Computed values

Within r2SCAN, a neutral Ag vacancy in SrAgGe3 (I4mm) (25-atom cell) is found to have a density of states within about 0.4 eV of the Fermi level of 0.302 states/eV per atom.

Within HSE06, Ca4IrCu (C2/c) is found to have a density of states within about 0.4 eV of the Fermi level of 0.447 states/eV per atom.

Au3Bi3In2 (Pmmm) was studied in HSE06, where its density of states within about 0.4 eV of the Fermi level equals 0.403 states/eV per atom.

O substituting for N (site 3 of 4) in V2W3CN4 (Amm2) (1 in 20) was studied in HSE06 (remark: doubtful: the average over energy may be far from the value at the Fermi level itself, and can even change the other way), where its density of states within about 0.4 eV of the Fermi level equals 0.327 states/eV per atom.